Calculated properties

pristine (001) facet of C54-type TiSi2, surface Si atom (bonded to 4 Ti and Si, and to C of the adsorbate; level with the adsorbate-free surface's top heavy atom) beside intact adsorbed CF, surface coverage 0.64 nm⁻² / RPBE ΔSCF on r2SCAN+rVV10 geometries (remark: its lab check passed, but had no case like this; the thin slab distorts; the surface is metastable, as it has a lower form; at best metastable, as a reacted form is lower) / core-level Si 2p3/2 binding energy (from the Fermi level, calibrated to one measured line) 99.39 eV / core-level Si 2p3/2 binding-energy shift (relative to the substrate's own line) 0.31 eV
clean Cu2O(111) slab, Si atom (in C8H21N2Si; bonded to H and 2 N, and to O of the surface) of reacted SiH2(NHtBu)2 (split into C8H21N2Si (on Cu and O) and OH (with O from the slab, with no bond to the surface)), surface coverage 0.81 nm⁻² / PBEsol ΔSCF on r2SCAN+rVV10 geometries (remark: its lab check passed, but had no case like this; another termination may be more stable; the surface is metastable, as it has a lower form; includes a rearrangement of the slab; other products may be lower) / core-level Si 2p3/2 binding energy (from the vacuum level of the adsorbate-free surface, calibrated to one measured line) 106.80 eV
clean β-Si3N4(0001) surface, surface Si atom (bonded to 4 N; 0.5 Å below the adsorbate-free surface's top heavy atom) beside reacted CHF3 (split into CHF (on N) and 2 × F (on Si)), surface coverage 0.67 nm⁻² / HSE06 ΔSCF on r2SCAN+rVV10 geometries (remark: its lab check passed, but had no case like this; the surface is metastable, as it has a lower form; other products may be lower; less sure, as electrons probably drifted into a level that the hole pulls down) / core-level Si 2p3/2 binding energy (from the vacuum level of the adsorbate-free surface, calibrated to one measured line) 108.55 eV / core-level Si 2p3/2 binding-energy shift (relative to the substrate's own line) 1.74 eV
Si0.5Ge0.5(100)(2×1) surface with one hydrogen atom bonded to each end of every dimer, surface Si atom (bonded to Si and 2 Ge, and to Si of the adsorbate; 0.1 Å below the adsorbate-free surface's top heavy atom) beside the adsorbed product of the step Si-H* + SiCl4 → Si-SiCl3* + HCl, surface coverage 0.82 nm⁻² / HSE06 ΔSCF on r2SCAN+rVV10 geometries (remark: its lab check passed, but had no case like this; one random arrangement of the alloy; the product may have lower forms) / core-level Si 2p3/2 binding energy (from the vacuum level of the adsorbate-free surface, calibrated to one measured line) 104.16 eV / core-level Si 2p3/2 binding-energy shift (relative to the substrate's own line) 0.16 eV
bare β-Ga2O3(010), Si atom (in H8NSi3; bonded to 3 H and N; Si-N 1.78 Å) of reacted trisilylamine (split into H8NSi3 (on Ga and O) and H (on Ga)), coverage 0.73 per nm² / HSE06 ΔSCF on r2SCAN+rVV10 geometries (remark: its lab check passed, but had no case like this; the surface is metastable, as it has a lower form; other products may be lower) / core-level Si 2p3/2 binding energy (from the vacuum level of the adsorbate-free surface, calibrated to one measured line) 108.01 eV
uncovered (111) face of rhodium, Si atom (bonded to C and 3 Cl) of intact adsorbed SiMeCl3, surface coverage 1.01 nm⁻² / r2SCAN ΔSCF on r2SCAN+rVV10 geometries (remark: its lab check passed, but had no case like this; at best metastable, as a reacted form is lower) / core-level Si 2p3/2 binding energy (from the Fermi level, calibrated to one measured line) 102.89 eV
dimerized Si(100) (2×1) with a monolayer of F, one on each dimer atom, surface Si atom (bonded to F and 2 Si, and to F of the adsorbate; 1.5 Å below the adsorbate-free surface's top heavy atom) beside reacted NF3 (split into N (on Si) and 3 × F (on Si)), surface coverage 0.85 nm⁻² / PBEsol ΔSCF on r2SCAN+rVV10 geometries (remark: other products may be lower) / core-level Si 2p3/2 binding energy (from the vacuum level of the adsorbate-free surface, calibrated to one measured line) 107.59 eV / core-level Si 2p3/2 binding-energy shift (relative to the substrate's own line) 1.95 eV
a-InGaZnO4 functionalized with OH at 6.9 groups/nm², Si atom (bonded to 2 H and 2 N, and to O of the surface) of intact adsorbed SiH2(NHtBu)2, surface coverage 0.43 nm⁻² / PBEsol ΔSCF on r2SCAN+rVV10 geometries (remark: its lab check passed, but had no case like this; one small patch, and a learned potential made the glass; the surface is metastable, as it has a lower form; a bond of the surface opens) / core-level Si 2p3/2 binding energy (from the vacuum level of the adsorbate-free surface, calibrated to one measured line) 105.38 eV
bare NiSi (010) substrate (Pnma axes, b < a, c), Si atom (bonded to 2 F, and to 2 Si of the surface) of intact adsorbed SiF2, surface coverage 0.89 nm⁻² / r2SCAN ΔSCF on r2SCAN+rVV10 geometries (remark: its lab check passed, but had no case like this; the thin slab distorts; the surface is metastable, as it has a lower form; at best metastable, as a reacted form is lower) / core-level Si 2p3/2 binding energy (from the Fermi level, calibrated to one measured line) 101.01 eV / core-level Si 2p3/2 binding-energy shift (relative to the substrate's own line) 1.44 eV / initial-state part of the Si 2p3/2 shift (relative to the substrate's own line) 0.64 eV / final-state (screening) part of the Si 2p3/2 shift (relative to the substrate's own line) 0.80 eV
clean InP(110) slab, Si atom (in Cl3Si; bonded to 3 Cl, and to P of the surface) of reacted SiCl4 (split into Cl3Si (on P) and Cl (on In)), surface coverage 0.68 nm⁻² / HSE06 ΔSCF on r2SCAN+rVV10 geometries (remark: its lab check passed, but had no case like this; other products may be lower) / core-level Si 2p3/2 binding energy (from the vacuum level of the adsorbate-free surface, calibrated to one measured line) 107.99 eV
O(2×2)/Ru(0001) surface with hcp-site O at 1/4 ML coverage, Si atom (in C4H11NSi; bonded to H and N, and to O and Ru of the surface) of reacted SiH3(NEt2) (split into C4H11NSi (on O and Ru) and 2 × H (on Ru)), surface coverage 0.99 nm⁻² / PBEsol ΔSCF on r2SCAN+rVV10 geometries (remark: its lab check passed, but had no case like this; other products may be lower) / core-level Si 2p3/2 binding energy (from the Fermi level, calibrated to one measured line) 100.18 eV
clean (-111) face of HfO2 in the monoclinic phase, Si atom (in C4H12NSi; bonded to 2 H and N, and to O of the surface) of the adsorbed product of the step SiH2(NEt2)2 → SiH2(NEt2)* + NEt2*, surface coverage 0.76 nm⁻² / r2SCAN ΔSCF on r2SCAN+rVV10 geometries (remark: its lab check passed, but had no case like this; the product may have lower forms) / core-level Si 2p3/2 binding energy (from the vacuum level of the adsorbate-free surface, calibrated to one measured line) 106.85 eV
α-cristobalite SiO2(101) with 4.9 single silanols per nm², Si atom (in C8H23OSb2Si2; bonded to 3 C and Sb; one of 2 alike) of the adsorbed product of the step O-Sb(OEt)2* + Sb(SiMe3)3 → O-Sb(OEt)(Sb(SiMe3)2)* + SiMe3(OEt) (earlier: Sb(OEt)3 binds at O-H and loses OEt as EtOH), coverage 0.61 per nm² / PBEsol ΔSCF on r2SCAN+rVV10 geometries (remark: its lab check passed, but had no case like this; the product may have lower forms; less sure, as electrons probably drifted into a level that the hole pulls down) / core-level Si 2p3/2 binding energy (from the vacuum level of the adsorbate-free surface, calibrated to one measured line) 105.78 eV / core-level Si 2p3/2 binding-energy shift (relative to the substrate's own line) -2.62 eV
uncovered (110) face of tantalum, Si atom (in ClSi; bonded to Cl, and to 4 Ta of the surface) of reacted SiCl4 (split into ClSi (on Ta) and 3 × Cl (on Ta)), surface coverage 0.81 nm⁻² / RPBE ΔSCF on r2SCAN+rVV10 geometries (remark: its lab check passed, but had no case like this; other products may be lower) / core-level Si 2p3/2 binding energy (from the Fermi level, calibrated to one measured line) 99.00 eV
clean In0.5Ga0.5As(110) slab, Si atom (bonded to N and 3 C) of intact adsorbed SiMe3(NMe2), surface coverage 0.69 nm⁻² / HSE06 ΔSCF on r2SCAN+rVV10 geometries (remark: its lab check passed, but had no case like this; the alloy is an ordered stand-in) / core-level Si 2p3/2 binding energy (from the vacuum level of the adsorbate-free surface, calibrated to one measured line) 106.08 eV
GaN(0001), with OH on three in four of the top Ga atoms and H2O on the rest, Si atom (in Cl5Si2; bonded to 3 Cl and Si) of the adsorbed product of the step O-H* + Si2Cl6 → O-Si(SiCl3)Cl2* + HCl (SiCl3 = trichlorosilyl), coverage 0.95 per nm² / PBEsol ΔSCF on r2SCAN+rVV10 geometries (remark: its lab check passed, but had no case like this; the slab has an unscreened polarization field; the surface is metastable, as it has a lower form; the slab's own field lowers the top's lines by roughly 0.2 eV against the substrate's; the product may have lower forms) / core-level Si 2p3/2 binding energy (from the vacuum level of the adsorbate-free surface, calibrated to one measured line) 107.33 eV
clean AlN(10-10) slab, Si atom (in H4Si2; bonded to 2 H and Si, and to N of the surface; one of 2 alike) of reacted Si2H6 (split into H4Si2 (on N) and 2 × H (on Al)), surface coverage 1.08 nm⁻² / r2SCAN ΔSCF on r2SCAN+rVV10 geometries (remark: its lab check passed, but had no case like this; other products may be lower) / core-level Si 2p3/2 binding energy (from the vacuum level of the adsorbate-free surface, calibrated to one measured line) 106.17 eV
clean bixbyite In2O3(111) surface, Si atom (in F3Si; bonded to 3 F, and to O of the surface) of reacted SiF4 (split into F3Si (on O) and F (on In)), surface coverage 0.56 nm⁻² / HSE06 ΔSCF on r2SCAN+rVV10 geometries (remark: its lab check passed, but had no case like this; other products may be lower) / core-level Si 2p3/2 binding energy (from the vacuum level of the adsorbate-free surface, calibrated to one measured line) 109.05 eV
ZnO(0001) (wurtzite, hydroxylated, 5.6 bridging OH/nm²), Si atom (in ClH2Si; bonded to 2 H and Cl, and to O of the surface) of reacted SiH2Cl2 (split into ClH2Si (on O) and Cl (on Zn)), surface coverage 0.92 nm⁻² / r2SCAN ΔSCF on r2SCAN+rVV10 geometries (remark: its lab check passed, but had no case like this; the slab has an unscreened polarization field; the slab's own field lowers the top's lines by roughly 0.2 eV against the substrate's; other products may be lower) / core-level Si 2p3/2 binding energy (from the vacuum level of the adsorbate-free surface, calibrated to one measured line) 105.00 eV
bare anatase TiO2(101), Si atom (bonded to H and 3 Cl) of intact adsorbed SiHCl3, coverage 0.86 per nm² / PBEsol ΔSCF on r2SCAN+rVV10 geometries (remark: its lab check passed, but had no case like this; at best metastable, as a reacted form is lower) / core-level Si 2p3/2 binding energy (from the vacuum level of the adsorbate-free surface, calibrated to one measured line) 108.69 eV
clean TiN(100) slab, Si atom (bonded to 4 O, and to N of the surface) of intact adsorbed Si(OEt)4, surface coverage 0.86 nm⁻² / r2SCAN ΔSCF on r2SCAN+rVV10 geometries (remark: its lab check passed, but had no case like this; the hole is probably overscreened in this small cell) / core-level Si 2p3/2 binding energy (from the Fermi level, calibrated to one measured line) 103.15 eV